Computed values

Task: estimate the GGA-PBEsol result for a (10-10) film of AuCu5 (about 12 Å thick ({11-20} on the underlying hexagonal axes), with Zn for the outermost Cu).
Answer: DOS within ~0.2 eV of EF 0.379 states/eV per atom